GaAl₂Sb₃ (space group #156), 6 GPa
functional: SCAN+rVV10
calculated min. direct gap: 0.990 eV

rock-salt NaF (space group Fm-3m), +3% biaxial strain in the (111) plane, other dimensions held
functional: r²SCAN
average nearest-neighbor distance: 2.337 angstrom
shortest F–neighbor distance in the first coordination shell: 2.337 angstrom
maximum first-shell F–neighbour separation r_max: 2.337 angstrom

Sr₂Pt₂In (space group #71)
functional: r²SCAN
total EPC strength λ: 0.397
conduction-electron mean free path at room temperature: 7.543 nm

cubic double perovskite strontium aluminum niobate, +2% biaxial strain parallel to (001)
functional: GGA-PBEsol
remark: without LO-TO splitting
ω_max(Γ): 817 cm^-1